Calculated properties

- vacancy at a S site in free-standing monolayer puckered SnS: dielectric-dependent range-separated hybrid r2SCAN (remark: an unsure charge correction; a charge is only barely stable; such values missed their lab check) E(+2/+1) - E_VBM 1.11 eV, E_CBM - E(+2/+1) 1.97 eV, vacuum-referenced (+2/+1) charge transition level -4.56 eV
- non-crystalline Al2O3 carrying 7.2 OH per nm² of surface, surface O atom (bonded to H and 2 Al, and to Mg of the adsorbate; donating an H bond to O; 1.3 Å below the adsorbate-free surface's top heavy atom) beside adsorbed MgCp2 (with a ligand detached from its metal), coverage 0.90 per nm²: r2SCAN on r2SCAN+rVV10 geometries (remark: one small patch, and a learned potential made the glass; the surface is metastable, as it has a lower form; partly dissociated, with a bond stretched by over 18%; a bond of the surface opens) ground-state Bader charge of O -1.56 e, O Bader charge (core-hole state, incl. hole charge) -0.95 e
- the aqueous equilibrium [Zn(C10H12N2O8)]²⁻ + H2O ⇌ [Zn(C10H12N2O8)(OH)]³⁻ + H⁺, ligand, in any protonation state: ethylenediaminetetraacetate: ωB97M-V/SMD//B3LYP-D4 with no outer waters and a literature proton hydration energy (remark: this method missed its lab check; the method's mean absolute error on like measurements is 4.1 log units) acid dissociation constant (pKa) at 25 °C 18.3, Δ_rG⦵(25 °C) 104.7 kJ/mol
- amorphous Ga-Zn oxide (Ga:Zn = 1:5), Ga atom (bonded to 4 O; to 5 O without the defect; 2.38 Å from the defect) at an O vacancy (charge +2; the missing O was bonded to 1 Ga and 2 Zn; nearest metals Ga at 2.4 Å, Zn at 2.7 Å, Zn at 2.7 Å, Zn at 2.7 Å and Zn at 2.8 Å): HSE06 on r2SCAN geometries (remark: such values missed their lab check; a learned potential made the glass) C_Q (e²qQ/h) of ⁷¹Ga 20.4 MHz
- gaseous SnCl3(NEt2), name: trichloro(diethylamido)tin: G0W0@ωB97X-D3(BJ)//ωB97X-D3(BJ) binding energy of occupied level 1 counted down from the HOMO, degenerate levels counted once 9.2 eV
- amorphous oxide of Ga and Zn in the atomic ratio 1:2, O atom (bonded to 4 Zn; 3.09 Å from the defect) at an O vacancy (charge +2; the missing O was bonded to 1 Ga and 2 Zn; nearest metals Zn at 1.9 Å, Ga at 2.2 Å, Zn at 2.6 Å, Ga at 3.2 Å and Ga at 3.9 Å): DFT-r2SCAN (remark: such values missed their lab check; a learned potential made the glass; includes a lasting rearrangement of the glass) C_Q(¹⁷O) 1.80 MHz, asymmetry parameter η of the electric field gradient tensor 0.71
- HfO2/SiO2 on strained Si0.5Ge0.5(001) lattice-matched in plane to Si, Si atom (bonded to 1 F at 1.60 Å, 1 O at 1.62 Å, 1 Si at 2.32 Å and 1 Ge at 2.37 Å; bonded to the added F; 0.5 Å into the Si0.5Ge0.5 from the Si0.5Ge0.5/SiO2 interface at the channel's lower face) at a Si dangling bond (backed by one Ge, one O and one Si) with added F (charge 0; 0.2 Å into the amorphous SiO2 from the Si0.5Ge0.5/SiO2 interface at the channel's lower face) in a stack: r2SCAN ΔSCF on HSE06 geometries (remark: atoms' shifts narrowly missed their lab check; one small model of the interface; the alloy is an ordered stand-in; the frozen core made Si's shifts 12% too large in test molecules) Si 2p core-level shift relative to the mean binding energy inside defect-free Si0.5Ge0.5 1.88 eV
- cubic yttria [No. 206], O interstitial (O_i), net spin 0 μB at charge +2 and 1 μB at charge +1: DFT-r2SCAN (remark: one vibration describes it poorly; one charge would lose its carrier to a band; from an extrapolated curve; such values missed their lab check) HR factor, q = +2, starting at the q = +1 geometry 29
- the gas-phase ligand exchange GaH(CH3)2 + AlH3 → GaH2(CH3) + AlH2(CH3): ωB97M-V//ωB97X-D3(BJ) (remark: not checked against measurements) ΔH_rxn at 298 K -12.5 kJ/mol, molar Gibbs energy change on reaction at 100 °C and a pressure of 1 bar -20.2 kJ/mol, molar Gibbs energy change on reaction at 200 °C and a pressure of 1 bar -22.3 kJ/mol, molar Gibbs energy change on reaction at 300 °C and a pressure of 1 bar -24.4 kJ/mol, molar Gibbs energy change on reaction at 400 °C and a pressure of 1 bar -26.6 kJ/mol
- C on an interstitial site of the Al-terminated θ-CuAl2(001) / N-terminated WC-type TaN(0001) coincidence interface, one solute atom per 1.08 nm², matched at 3:15 surface cells, rotated by 15°, TaN strained by 0.1% and -3.7%: DFT-r2SCAN (remark: not checked against measurements; an idealized interface, with no sites tried inside the TaN; the fracture surfaces are metastable; the conductor would break within itself first) E_FS^seg, bulk CuAl2 interstitial site to TaN fracture surface (negative if bound) -0.34 eV
- bare WC(0001), ending in W, ordered monolayer of the amine C18H39N (R-NH2 → RNH2*, R = octadecyl): r2SCAN+rVV10 on rev-vdW-DF2 geometries (remark: not checked against measurements; a small difference, which magnifies errors) reaction energy per additional molecule as coverage goes from 3.90 to 4.55 nm⁻² (negative if favourable) -2.3 eV, reaction energy per additional molecule as coverage goes from 4.55 to 5.47 nm⁻² (negative if favourable) -1.9 eV
- amorphous oxide of In and Zn in the atomic ratio 1:5, O atom (bonded to 2 In and 2 Zn; 2.81 Å from the defect) at an O vacancy holding one H (charge +1; as H on metal; the missing O was bonded to 2 In and 2 Zn; nearest metals Zn at 1.9 Å, In at 2.2 Å, In at 2.4 Å, Zn at 2.7 Å and Zn at 3.6 Å): DFT-r2SCAN (remark: not checked against measurements; a learned potential made the glass; without the cell's charged background, about 0.2 eV higher per unit of positive charge; with the core hole its sign may differ) initial-state chemical shift of the O 1s binding energy from its mean in the defect-free film -0.16 eV, O 1s binding energy shift in the initial-state approximation, relative to the same atom without the defect 0.02 eV